Compound  Space group  Theory  Remark  Result  lab value
NaO₃ (sodium ozonide)  Imm2, #44  PBE  -  maximum on-site magnetic moment 0.27 μ_B; volume magnetization μ0M 0.00 T; energy change from FM to the most stable non-FM ordering -6 meV per magnetic atom  -
Sc2CuSi2  C2/m  r2SCAN  -  maximum on-site magnetic moment 0.14 μ_B; volume magnetization μ0M 0.06 T; Fermi-level spin polarization magnitude 36 %; energy change from FM to the most stable non-FM ordering 4 meV per magnetic atom  -
MnSc₂O₂I₄  P4̄m2, #115  r²SCAN+rVV10  -  maximum on-site magnetic moment 4.29 μ_B; volume magnetization μ0M 0.00 T; energy change from FM to the most stable non-FM ordering -112 meV per magnetic atom  -
K₃NaMnO₃I₂  C2/m, #12  r²SCAN+rVV10  -  maximum on-site magnetic moment 2.41 μ_B; volume magnetization μ0M 0.00 T; energy change from FM to the most stable non-FM ordering -158.5 meV per magnetic atom  -
LiMnO3  Cc  r2SCAN  -  maximum on-site magnetic moment 2.24 μ_B; volume magnetization μ0M 0.00 T  -
V₃Mn₃BeGe₂  P6̄2m, #189  r2SCAN  -  maximum on-site magnetic moment 3.11 μ_B; volume magnetization μ0M 0.00 T; Fermi-level spin polarization magnitude 0.0 %  -
Cs₃MnAs₂  Ibam, #72  r²SCAN+rVV10  -  maximum on-site magnetic moment 3.92 μ_B; volume magnetization μ0M 0.21 T; Fermi-level spin polarization magnitude 100 %; energy change from FM to the most stable non-FM ordering 20 meV per magnetic atom  -
MnPdTe  P4/nmm, #129  r²SCAN+rVV10  -  maximum on-site magnetic moment 4.28 μ_B; volume magnetization μ0M 0.00 T; Fermi-level spin polarization magnitude 0.0 %; energy change from FM to the most stable non-FM ordering -71 meV per magnetic atom  -
Ru₂FeSi  Fm3̄m, #225  r2SCAN  -  maximum on-site magnetic moment 3.21 μ_B; volume magnetization μ0M 0.94 T; Fermi-level spin polarization magnitude 80 %; energy change from FM to the most stable non-FM ordering 107 meV per magnetic atom  ordered moment 3.7 μB (Heusler, L21/B2, for Fe, 4.2 K)
UCoGe  Pnma, #62  r2SCAN  the magnetic order is undecided  maximum on-site magnetic moment 2.02 μ_B; volume magnetization μ0M 0.25 T; Fermi-level spin polarization magnitude 44 %  saturation moment per atom 0.013 μB (magnetic measurement)
RbMoTeF₅  P1̄, #2  r²SCAN+U  -  maximum on-site magnetic moment 0.98 μ_B; volume magnetization μ0M 0.00 T; energy change from FM to the most stable non-FM ordering -50 meV per magnetic atom  -
K₄CuNiS₄  I222, #23  r2SCAN  -  maximum on-site magnetic moment 1.46 μ_B; volume magnetization μ0M 0.00 T; energy change from FM to the most stable non-FM ordering -10 meV per magnetic atom  -